Compound & Space group & Functional & Valence-band separation E$_{v1}$ − E$_{v2}$ [eV] \\
\hline
C13H14N2O2S & P21 & r2SCAN+rVV10 & 0.17 \\
ordered KI$_{0.25}$Br$_{0.75}$ & Cmmm, no. 65 & r2SCAN+rVV10 & 0.08 \\
LiK$_{2}$AsS$_{4}$ & Fddd, no. 70 & r2SCAN+rVV10 & 0.00 \\
SrCuScTe3 & P21/m & r2SCAN+rVV10 & 0.18 \\
CuMg$_{2}$Ba$_{2}$P$_{3}$ & P6$_{3}$/mmc, no. 194 & r²SCAN & 0.00 \\
Pt$_{3}$PdTl$_{2}$S$_{6}$ & P$\bar{3}$m1, no. 164 & r²SCAN & 0.42 \\
GaGeS$_{3}$ & C2/m, no. 12 & r2SCAN+rVV10 & 0.66 \\
LaRbSe$_{4}$ & P4/nbm, no. 125 & r2SCAN+rVV10 & 0.40 \\
ZrSe$_{2}$ & P2$_{1}$/m, no. 11 & r²SCAN & 0.38 \\
SrBa$_{2}$As$_{2}$ & P$\bar{3}$m1, no. 164 & r2SCAN+rVV10 & 0.93 \\
Pd$_{2}$Pr$_{2}$O$_{7}$ & Fd$\bar{3}$m, no. 227 & r²SCAN & 0.00 \\
LaSrAsO & Pmc2$_{1}$, no. 26 & r2SCAN+rVV10 & 0.54 \\
C$_{13}$H$_{12}$N$_{2}$O$_{3}$ & P$\bar{1}$, no. 2 & r2SCAN+rVV10 & 0.25 \\
GeCl$_{2}$ & C2/c, no. 15 & r2SCAN+rVV10 & 0.49 \\
Li$_{10}$N$_{3}$I & P$\bar{6}$m2, no. 187 & r²SCAN & 0.21 \\
C$_{9}$H$_{6}$Br$_{3}$N & P$\bar{1}$, no. 2 & r2SCAN+rVV10 & 0.09 \\
VPbOF$_{5}$ & Pbcm, no. 57 & r²SCAN & 0.06 \\
HgAg$_{2}$Cl$_{2}$F$_{2}$ & C2/m, no. 12 & r²SCAN & 0.06 \\
ZnMg$_{2}$S$_{3}$ & Cc, no. 9 & r²SCAN & 0.00 \\
CsP$_{5}$ & Pmc2$_{1}$, no. 26 & r2SCAN+rVV10 & 0.00 \\
Ga$_{4}$InCuSe$_{8}$ & P$\bar{4}$2m, no. 111 & r2SCAN+rVV10 & 0.00 \\
PtZn$_{2}$Br$_{8}$ & C2/m, no. 12 & r2SCAN+rVV10 & 0.00 \\
In$_{2}$Ba$_{2}$Se$_{5}$ & Pbca, no. 61 & r2SCAN+rVV10 & 0.00 \\
Ba$_{3}$Na$_{3}$AsP$_{2}$ & P$\bar{6}$2m, no. 189 & r2SCAN+rVV10 & 0.24 \\
La$_{2}$H$_{4}$S & R$\bar{3}$m, no. 166 & r²SCAN & 1.00 \\
Mo$_{3}$NdCs$_{3}$O$_{12}$ & Pnma, no. 62 & r²SCAN & 0.00 \\
CdKCsF$_{4}$ & I4mm, no. 107 & r²SCAN & 0.01 \\
YAgSeS & P21 & r²SCAN & 0.47 \\
half-Heusler NiZrGe & F$\bar{4}$3m, no. 216 & r²SCAN & 0.00 \\
LaMoO5 & P21/c & r²SCAN & 0.00 \\
AgSmS$_{2}$ & P4$_{3}$2$_{1}$2, no. 96 & r²SCAN & 0.00 \\
RbLiBe2Cl6 & R-3 & r2SCAN+rVV10 & 0.00 \\